{"formula": "AlGaInP3", "sg": "Imm2", "case": "keeping the InGaAlAs3 lattice", "xc": "HSE06@PBE", "calculated minimum vertical band gap [eV]": 1.607}